Computed values

- tetragonal ScCuOS in P4/nmm, pressurized to 5 GPa: r2SCAN+SOC volume 13 Å³ per atom
- tetragonal AuMgCu₂ in P4/mmm: PET-OMAD-S (machine-learned potential) lowest optical phonon at the zone centre (negative if imaginary) 119.2 cm⁻¹
- monoclinic BeIn₂SnAs₂P₂ in C2, pressurized to 1 GPa: HSE06 (remark: without LO-TO splitting) top optical phonon 544 cm⁻¹
- tetragonal HfRh₂Pd in P4/mmm: r²SCAN volume 15 Å³ per atom
- CaPdO3 in P6322: HSE06 calculated smallest direct gap 3.663 eV
- tetragonal CaCuPtSi₂ in I4̄m2, ε_biax = +1.2% in the (001) plane: HSEsol calculated band gap 0.0 eV
- cubic BeTe in Fm3̄m: PBEsol energy of formation 0.1 eV per atom
- tetragonal CaPbO₂S in P4mm: r²SCAN energy of formation -1.7 eV per atom